Q: What does VASP (PBEsol) give for H in W (c_Hf = 100 ppm, T = 315 °C)?
A: The binding energy of the trapping center is 0.212 eV, the log10(D_app [m²/s]) is -8.341, the log10 of the apparent solubility (Sieverts' constant) in mol/m³/Pa^0.5 is -7.42 and the log10(permeability, mol/(s·m·Pa^0.5)) is -15.76.

Q: What does DFT-PBE give for H in W (c_Ru = 20 ppm, T = 300 °C)?
A: The binding energy of the trapping center is 0.311 eV.

Task: estimate the VASP (PBEsol) result for H in W with 10 ppm Ti at 260 °C.
Answer: binding energy of the trapping center 0.292 eV, log10(D_app [m²/s]) -8.508, log10 of the apparent solubility (Sieverts' constant) in mol/m³/Pa^0.5 -8.11 and log10(permeability, mol/(s·m·Pa^0.5)) -16.62

Q: What does DFT-PBE give for H in Rh with 10000 ppm In at 141 °C and +1.2 GPa (remark: positive pressure is hydrostatic tension)?
A: The binding energy of the trapping center is 0.0327 eV.